Simulation summary

[HSEsol+SOC] Bi3InSb2Te9 (Cm): theoretical E_g (direct) = 0.337 eV
[HSE06] orthorhombic SrMgGe (Pnma, orthorhombic): theoretical E_g (direct) = 0.418 eV
[HSE06+D3(BJ)] monoclinic ordered WS₁.₅Te₀.₅ (C2/m, monoclinic): theoretical E_g (direct) = 1.826 eV, harmonic mean of the directional hole effective masses = 0.732 m0
[HISS] CuBiO3 (Pnma), (100) surface, 6.6 Å film (remark: doubtful): theoretical E_g (direct) = 0.620 eV